B-niobium pentoxide, vanadium dopant on a Nb site | HSE | r_min(V–O), charge state q = -2 1.90 Å | displacement of V from the lattice site in charge state -2 0.17 Å
MgAl2O4 spinel (Fd-3m), vanadium (V, which isn't a vacancy) on Mg's site | HSE | r_min(V–O), charge state q = +3 1.71 Å | displacement of V from the lattice site in charge state +3 0.01 Å | r_min(V–O), charge state q = +2 1.79 Å | displacement of V from the lattice site in charge state +2 0.00 Å | r_min(V–O), charge state q = +1 1.89 Å | displacement of V from the lattice site in charge state +1 0.00 Å